Calculated properties

[r2SCAN meta-GGA] Cu (copper) (space group Fm3̄m, cubic), Cl-S complex formed by replacing two Cu atoms with one Cl and one S, 108-site cell, d_pair = 4.62 Å, site-to-site distance 4.37 Å, 2 host neighbors in common: change in the relaxation volume on pairing = 0.0 Å³, largest displacement of a host atom = 0.11 Å, Bader charge of Cl = -0.60 e, shortest Cl-Cu distance = 2.47 Å, displacement of Cl off the lattice site = 0.19 Å, Bader charge of S = -0.75 e